Calculated properties

Calculations on rock salt Zn0.67Mg0.33O with S on 8.33% of the anion sites (stress-free, one quasi-random Zn32Mg16O44S4 cell) with r²SCAN+rVV10 yield an effective coordination number of S of 5.9 and a mean bond length of S of 2.339 Å. With TASK, we obtain for oxygen vacancy (V_O) in the vicinity of the Si₂N₂O/Si(001) interface (1.9 Å into the amorphous Si2N2O from interface 1, at a site bonded to 2 Si) (remark: one site in one model; the same calculation in HSE06 missed its lab check) an effective correlation energy U (charge +1) of -2.60 eV. Calculations on a (100) superlattice of anatase TiO2 and GeO2 (2 and 2 cation planes in turn, stress-free, space group Pmna, the ideal anatase cell's axes) with DFT (LDA) (remark: not checked against measurements) yield a lattice constant a of 3.700 Å, a lattice constant b of 3.739 Å, a lattice constant c of 9.250 Å and a volume per formula unit of 31.99 Å³. Calculations on gaseous NbF5(OH2) (name: aquapentafluoroniobium) with binary-encounter-Bethe (BEB) theory on Hartree-Fock orbitals with an ωB97M-V threshold (remark: not checked against measurements) yield a total electron-impact ionization cross section at 15 eV of 0.0277 Å². With HSE06 on r²SCAN geometries, we obtain for an extra Ag atom in amorphous TiO2 (Fermi level at mid-gap) (remark: not checked against measurements; a learned potential made the glass) a most stable charge state of 1 e. With hybrid DFT (HSE06), we obtain for a pair made of a substitutional Fe impurity at the Ga site and a substitutional In impurity at the Ga site in β-gallia (charge +1, spin 2, on the Ga site with 6 O at a mean 2.00 Å and the Ga site with 6 O at a mean 2.00 Å, about C1 symmetry, nucleus: Ga with 4 O at 1.82 to 1.89 Å, 3.39 Å from the atom with the most spin) (remark: the ground state is unsure; the isotropic part lacks core polarization) a principal ⁶⁹Ga hyperfine value (smallest in size) of 7.52 MHz, a principal ⁶⁹Ga hyperfine value (middle in size) of 7.61 MHz and a principal ⁶⁹Ga hyperfine value (largest in size) of 10.2 MHz. Calculations on Sn on P's site in zinc-blende GaP (space group F-43m) (charge -1, atom: P with 4 Ga at 2.33 to 2.36 Å, 3.9 Å from the defect) with DFT (r2SCAN) yield a Bader charge of P (ground state) of -0.80 e and a change in the Bader charge of P (from the perfect crystal) of 0.00 e. With hybrid DFT (HSE06), we obtain for a pair made of a substitutional Hf impurity at the Y site and a substitutional Zr impurity at the Y site in cubic yttrium(III) oxide (space group Ia3̄) (charge +1, spin 1/2, on the Y site with 6 O at a mean 2.28 Å and the Y site with 6 O at a mean 2.28 Å, about C1 symmetry, nucleus: Zr with 6 O at 2.11 to 2.26 Å, part of the defect and with the most spin) (remark: hardly checked against measurements for such a metal; much of the isotropic part may be the PAW potential's error; the isotropic part is numerically unsure by about 3 MHz; the orbital term is left out, and may be large; the isotropic part lacks core polarization) an isotropic ⁹¹Zr hyperfine coupling a of -35.8 MHz. Calculations on S on C's site next to a vacancy of Si in 4H-SiC (space group P63mc) (4H polytype, charge -1, C1 but nearly Cs symmetry, atom: the defect's S, with 3 Si as neighbours) with HSE06 at r²SCAN's lattice yield a single-atom (Einstein) wavenumber (stiffest axis, with all other atoms held) of 404 cm-1. Calculations on the ligand transfer O* + BF3 → O-BF2* + F*, which hands F to a top Zn atom (originally bonded to 3 O) on clean (101̄0)-oriented slab of wurtzite ZnO (1.34 nm² cell) with transition-state theory on rev-vdW-DF2//r²SCAN+rVV10 (remark: not checked against measurements; a higher saddle may lie on the way; the saddle covers only a later part of the step) yield a log10 of the rate constant of crossing the barrier in s⁻¹ (from the adsorbed state, 150 °C) of 7.7, a log10 of the rate constant of crossing the barrier in s⁻¹ (from the adsorbed state, 250 °C) of 8.8 and a log10 of the rate constant of crossing the barrier in s⁻¹ (from the adsorbed state, 350 °C) of 9.5. Calculations on a substitutional Sc impurity at the Al site in ordered Ga₀.₇₅Al₀.₂₅P (space group P4̄3m) (an ordered alloy, with the pure elements as reservoirs) with hybrid DFT (HSE06) (remark: a hybrid suits this metal reservoir poorly; not checked against measurements) yield a formation energy with Fermi level in mid gap of -0.10 eV, a most stable charge with Fermi level in mid gap of 0.00 e and a formation energy with Fermi level at valence band top (charge 0) of -0.10 eV. Calculations on dissolved Sb in TaC (space group Fm-3m) (rich limits set by the pure elements or spontaneous vacancies, ignoring other compounds) with DFT (r2SCAN) (remark: not checked against measurements) yield an equilibrium activation energy of diffusion as an interstitial, from its most stable site (Ta-rich) of 12.03 eV and an equilibrium activation energy of diffusion as an interstitial, from its most stable site (C-rich) of 12.66 eV. With DFT (r2SCAN), we obtain for the 78 O atoms in amorphous indium zinc oxide with an atomic In:Zn ratio of 1:5 (defect-free, quenched sample 5) (remark: not checked against measurements; a learned potential made the glass) a standard deviation over atoms of the initial-state O 1s shift of 0.26 eV, a lowest initial-state O 1s binding-energy shift (relative to their mean) of -0.56 eV and a highest initial-state O 1s binding-energy shift (relative to their mean) of 0.90 eV. Calculations on tetragonal P42/nmc Hf₀.₂₅Zr₀.₇₅O₂ with Ba substituting 6.25% of the cation sites and charge-compensating vacancies on 3.12% of the O sites (stress-free, one quasi-random Zr23Hf7Ba2O62 cell) with HSE06 on r²SCAN+rVV10 geometries (remark: not checked against measurements; the tetragonal cell is distorted, and is tetragonal only on average) yield a highest filled level relative to the polar Pca21 phase's (aligned at the anions) of -0.10 eV and a lowest empty level relative to the polar Pca21 phase's (aligned at the anions) of 0.25 eV. With LAK with a full core hole on r²SCAN geometries, we obtain for an O atom (neighbours Ga at 1.83 Å (which has 4 O), Zn at 2.11 Å (5 O), In at 2.24 Å (6 O), In at 2.33 Å (6 O)) in amorphous InGaZnO₄ quenched at 3 K/ps (defect-free, quenched sample 6, 1 eV broadening, energy scale calibrated to ZnO's measured peak) (remark: not checked against measurements; a learned potential made the glass) a peak cross-section of the O K-edge absorption (1st of 3 peaks) of 1.22 Mb, a peak cross-section of the O K-edge absorption (2nd of 3 peaks) of 0.91 Mb and a peak cross-section of the O K-edge absorption (3rd of 3 peaks) of 0.30 Mb. With DFT (r2SCAN), we obtain for the 16 O atoms (those within 4 Å of the defect) at an O vacancy holding one H (charge +1; as H on metal; the missing O was bonded to 4 In; nearest metals In at 2.1 Å, In at 2.1 Å, In at 2.4 Å, In at 2.5 Å and Ga at 3.4 Å) in amorphous indium gallium oxide with an atomic In:Ga ratio of 2:1 (remark: not checked against measurements; a learned potential made the glass; without the cell's charged background, about 0.2 eV higher per unit of positive charge) a mean initial-state O 1s binding-energy shift (relative to the same atoms without the defect) of 0.16 eV.